A neutral Y self-interstitial (Y_i) in Y3Zn2Al3 (No. 63) (simulation box of 48 atoms) was studied in optB86b-vdW, where its average DOS within approximately ±0.4 eV of the Fermi level equals 0.664 states/eV per atom.
Within r²SCAN+SOC, a Sn atom occupying a Sb lattice site (SnSb) (site 5 of 7) in In4Al3Sb7 (No. 8) (substitution level 1/21) (remark: doubtful: it includes the strain energy of another functional's geometry) is found to have a ΔE_sub of 0.9 eV.